| Compound | Space group | System | Theory | Atomic spin population (Voronoi partitioning) [electrons] | s-projected spin magnetization within the atom's PAW sphere [electrons] | l = 1 component of the spin population in the atom's PAW sphere [electrons] | d contribution to the site's PAW-sphere spin magnetisation [electrons] |
|---|---|---|---|---|---|---|---|
| diamond cubic Si | Fd3̄m | B_Si-Feᵢ pair, charge +1, spin 2, about Cs symmetry, nucleus: Si with 4 Si at 2.36 to 2.40 Å and 1 Fe at 2.87 Å, 2.87 Å from the atom with the most spin, mean of 2 alike | DFT-HSE06 | 0.006 | 0.003 | 0.001 | 0.002 |